Calculated properties

1. cobalt hafnium silicide Co2HfSi2 (I4/mmm, no. 139), (100) slab, 5.5 Å film: DFT-PBEsol mean distance to the nearest neighbour 2.308 Å, distance between the film's outermost nuclei 3.997 Å, shortest distance between two atoms 2.155 Å
2. SrHfSbBi (R3m), (11-20) surface, 8.5 Å film: DFT-PBEsol mean distance to the nearest neighbour 2.926 Å, distance between the film's outermost nuclei 7.012 Å, shortest distance between two atoms 2.763 Å
3. BaCoNiAs2 (I-4m2), (100) surface, 4.0 Å film: DFT-PBEsol mean distance to the nearest neighbour 2.420 Å, distance between the film's outermost nuclei 2.985 Å, shortest distance between two atoms 2.225 Å
4. platinum copper oxide PtCuO2 (Pmna, no. 53), (110) slab, 6.6 Å film: DFT-PBEsol mean distance to the nearest neighbour 1.917 Å, distance between the film's outermost nuclei 4.851 Å, shortest distance between two atoms 1.844 Å
5. L12 Fe3Ni (Pm-3m, no. 221), (111) slab, 8.1 Å film: DFT-PBEsol mean distance to the nearest neighbour 2.455 Å, distance between the film's outermost nuclei 6.143 Å, shortest distance between two atoms 2.448 Å
6. InBi (F-43m), (110) surface, 7.1 Å film: DFT-PBEsol mean distance to the nearest neighbour 2.904 Å, distance between the film's outermost nuclei 5.312 Å, shortest distance between two atoms 2.901 Å
7. palladium nickel germanide PdNiGe (Pmn2_1, no. 31), (100) slab, 5.8 Å film: DFT-PBEsol mean distance to the nearest neighbour 2.399 Å, distance between the film's outermost nuclei 4.176 Å, shortest distance between two atoms 2.296 Å
8. wurtzite AlP (P63mc), (11-20) surface, 11.7 Å film: DFT-PBE mean distance to the nearest neighbour 2.349 Å, distance between the film's outermost nuclei 10.04 Å, shortest distance between two atoms 2.309 Å
9. 4Hb-tantalum diselenide (P6_3/mmc, no. 194), 2D sheet, 4 layers: r2SCAN+D3(BJ) mean distance to the nearest neighbour 2.592 Å, height between the outermost atoms 22.24 Å, mean spacing of the layers 6.314 Å
10. Ni2CuSn (Ama2), (100) surface, 6.4 Å film: DFT-PBEsol mean distance to the nearest neighbour 2.536 Å, distance between the film's outermost nuclei 4.627 Å, shortest distance between two atoms 2.486 Å
11. LaZnSbO, (100) film, about 8 Å thick (on the ordered crystal's own axes), with As for the outermost Sb: DFT-PBEsol mean distance to the nearest neighbour 2.390 Å, height between the outermost atoms 6.027 Å, distance from a replaced site to the nearest atom of the rest of the film 2.433 Å
12. InGaAlN3 (P3m1), (11-20) surface, 6.6 Å film: DFT-PBE mean distance to the nearest neighbour 1.909 Å, distance between the film's outermost nuclei 5.514 Å, shortest distance between two atoms 1.802 Å
13. iron nickel germanide FeNiGe2 (Pmn2_1, no. 31), (010) slab, 10.9 Å film: DFT-PBEsol (remark: doubtful) mean distance to the nearest neighbour 2.336 Å, distance between the film's outermost nuclei 10.22 Å, shortest distance between two atoms 2.306 Å
14. iron nickel boride FeNiB2 (P2_1/m, no. 11), (010) slab, 7.5 Å film: DFT-PBEsol (remark: doubtful) mean distance to the nearest neighbour 1.917 Å, distance between the film's outermost nuclei 5.937 Å, shortest distance between two atoms 1.757 Å
15. titanium aluminum nitride TiAl2N3 (Pmmn, no. 59), (010) slab, 8.2 Å film: DFT-PBEsol mean distance to the nearest neighbour 2.003 Å, distance between the film's outermost nuclei 6.301 Å, shortest distance between two atoms 1.931 Å
16. TiGeO4 (Pmn2_1, no. 31), (100) slab, 8.7 Å film: DFT-PBEsol mean distance to the nearest neighbour 1.803 Å, distance between the film's outermost nuclei 7.623 Å, shortest distance between two atoms 1.771 Å